Calculated properties

[PBEsol ΔSCF on r²SCAN+rVV10 geometries] pristine Co(0001), surface Co atom (bonded to 9 Co, and to W of the adsorbate; 0.1 Å below the adsorbate-free surface's top heavy atom) beside the adsorbed product of the step WF6 → WF5* + F*, surface coverage 1.19 nm⁻² (remark: its lab check passed, but had no case like this; its calibration, in a metal, may not carry over; the product may have lower forms; about the mean of a spin-split line): core-level Co 2p3/2 binding energy (from the Fermi level, calibrated to one measured line) = 778.63 eV